Calculated properties

PBEsol run on Ca₃MgPSbI₂ (Pm), lattice parameters set to Ca₃MgPAsI₂ values (remark: doubtful) finished: total (electronic + ionic) dielectric constant = 13